First-principles data

Task: estimate the DFT-LDA result for AsSb [P63/mmc].
Answer: average DOS within approximately ±0.2 eV of the Fermi level 0.452 states/eV per atom and average electron speed at the Fermi level 9.486 10⁵ m/s